Simulation summary

ErZrBi (P4/nmm, tetragonal); LDA (VWN) (remark: doubtful); DOS within ~0.2 eV of E$_F$: 5.019 states/eV per atom
Cs$_2$CrClBr$_5$ (I4mm, tetragonal); SOGGA; DOS within ~0.2 eV of E$_F$: 1.010 states/eV per atom; spin polarization near the Fermi level: 76.27 %; maximum atom-resolved spin moment: 2.272 μ_B
ZnPd$_3$ (P6$_3$/mmc, hexagonal), constrained to the MnPd$_3$ lattice; r2SCAN+rVV10; DOS within ~0.2 eV of E$_F$: 0.973 states/eV per atom
Pd$_3$Cu$_2$In$_2$ (C2/m, monoclinic); DFT-PBEsol; DOS within ~0.2 eV of E$_F$: 0.356 states/eV per atom
Ti$_6$NiS$_2$ (P$\bar{6}$2m, hexagonal); DFT-PBEsol; DOS within ~0.2 eV of E$_F$: 0.542 states/eV per atom
Co$_2$NiCu (P2$_1$/m, monoclinic); DFT-HSE06 (remark: doubtful: the run may have ended in a false, metastable or unconverged electronic or spin state); DOS within ~0.2 eV of E$_F$: 0.335 states/eV per atom; spin polarization near the Fermi level: -42.36 %; maximum atom-resolved spin moment: 2.195 μ_B
Mg$_4$CuGa (I422, tetragonal), +2.4% (110) biaxial strain, out-of-plane dimension fixed; vdW-DF-cx; DOS within ~0.2 eV of E$_F$: 0.364 states/eV per atom; avg. in-plane stress (+ = tension): 2.734 GPa
BaCoBi$_2$ (Cmcm, orthorhombic); DFT-r2SCAN; DOS within ~0.2 eV of E$_F$: 0.642 states/eV per atom; spin polarization near the Fermi level: -50.15 %; maximum atom-resolved spin moment: 1.175 μ_B
Fe$_3$Ir$_2$Ni$_5$ (P3m1, trigonal), uniaxially strained by +3% along [0001], zero transverse strain; DFT-PBEsol; DOS within ~0.2 eV of E$_F$: 1.349 states/eV per atom; spin polarization near the Fermi level: -23.88 %; maximum atom-resolved spin moment: 2.586 μ_B; energy difference ΔE with respect to the unstrained lattice: 10.40 meV atom⁻¹; stress along the uniaxial loading direction (positive for tension): 9.418 GPa
C$_3$Si$_5$ (Pmm2, orthorhombic); DFT-r2SCAN; DOS within ~0.2 eV of E$_F$: 0.178 states/eV per atom
NbW$_4$Mo (C2/m, monoclinic); DFT-PBEsol; DOS within ~0.2 eV of E$_F$: 0.410 states/eV per atom; G$_{Hill}$: 142.7 GPa; modulus of elasticity (Hill average): 368.4 GPa; Poisson's ratio ν$_H$ in the Hill approximation: 0.291; isotropic aggregate V$_P$: 5.479 km/s; transverse acoustic velocity v$_T$ in polycrystalline form: 2.976 km/s
Sc$_2$FeAl$_4$Ga$_2$ (I4/mmm, tetragonal); vdW-DF-cx; DOS within ~0.2 eV of E$_F$: 0.514 states/eV per atom